formula  space group  system  method  result
BaCuTeF  #129  neutral vacancy on the fluorine sublattice (V(F)), F-rich growth conditions  r2SCAN  E_form 6.49 eV
Zn2Si2SbAs3  C2  O on Sb's site  r²SCAN with HSE06 band edges  zero-phonon line for electron capture in charge state 0 0.78 eV; Franck–Condon shift for electron capture at charge 0 0.94 eV